* InHSe (space group P-1): RS-DDH computed E_gap 2.67 eV